Task: estimate the RPBE result for Cu substituting for Si at the (211) twin boundary in C11b MoSi₂ (0.85 nm² per solute atom) (remark: not checked against measurements).
Answer: impurity segregation energy at the most favourable site with respect to a substitutional lattice site in bulk MoSi₂ (negative = exothermic) -0.90 eV